Simulation summary

A surface Al atom (bonded to 5 O, and to O of the adsorbate; 0.3 Å below the adsorbate-free surface's top heavy atom; one of 2 alike) beside intact adsorbed acetylacetone (enol) on clean (11̄02)-oriented α-Al₂O₃ surface (coverage 0.82 per nm²) was studied in HSE06 ΔSCF on r2SCAN+rVV10 geometries (remark: at best metastable, as a reacted form is lower), where its binding energy offset of the aluminum 2p3/2 photoemission peak from the substrate's own peak equals 0.19 eV.